* CrSi2-type niobium digermanide: r2SCAN enthalpy of formation -0.3 eV per atom; vs expt.: formation enthalpy -87.1 kJ/mol (hexagonal, 298 K, derived from disproportionation temperature and thermodynamic data)
* BiMn2O6 in P-31m: r2SCAN+U enthalpy of formation -1.7 eV per atom
* BaPtZn2 in Cmcm: r2SCAN enthalpy of formation -0.6 eV per atom
* ZrFe6Ge6 in P6/mmm: r2SCAN enthalpy of formation -0.2 eV per atom
* Sr2Ge3O8 in P-1: r2SCAN+rVV10 enthalpy of formation -2.4 eV per atom
* RbPt2Se3 in R-3m: r2SCAN enthalpy of formation -0.8 eV per atom
* BaCa2Ge4 in Immm: r2SCAN enthalpy of formation -0.7 eV per atom
* MnTaO4 in P2/c: r2SCAN enthalpy of formation -2.7 eV per atom